We ran DFT-r2SCAN on Li3N in Pm-3m and found that its computed band gap is 1.18 eV. In experiments on Li3N (P6/mmm), the band gap is 2.2 eV (300 K).
We ran BLYP on NaLiCdI4 in No. 10 and found that its me* is 0.50 m_e.